Q: What does r2SCAN + SOC give for hole carriers in NaScSi₂O₆ (C2/c, monoclinic)?
A: The Seebeck coefficient (1e+18 cm⁻³ doping, 300 K) is 601 uV/K, the Seebeck coefficient (1e+19 cm⁻³ doping, 300 K) is 404 uV/K, the Seebeck coefficient (1e+20 cm⁻³ doping, 300 K) is 216 uV/K and the Seebeck coefficient (1e+21 cm⁻³ doping, 300 K) is 87 uV/K.